Simulation summary

As measured, ZrS2 (hexagonal, P-3m1) has a formation enthalpy of -577.4 kJ/mol (298 K). Within LDA, the zirconium sulfide ZrS<sub>2</sub> (P4<sub>2</sub>/nmc, tetragonal) (remark: doubtful: it includes the strain energy of another functional's geometry) is found to have a formation energy of -1.54 eV per atom.

CHf<sub>2</sub>Mo<sub>2</sub>N<sub>3</sub> (R-3m, rhombohedral) was studied in optB88-vdW (remark: doubtful: it includes the strain energy of another functional's geometry), where its formation energy equals -0.96 eV per atom.

As<sub>3</sub>In<sub>6</sub>P<sub>2</sub>Sb (Cm, monoclinic) was studied in PBEsol, where its formation energy equals -0.16 eV per atom.

When IKO3 (monoclinic) is measured, the formation enthalpy is -121.5 kcal/mol (298 K). Within SevenNet-0 (machine-learned potential), rhombohedral IKO<sub>3</sub> (starting from the R3m structure) is found to have a formation energy of -1.03 eV per atom.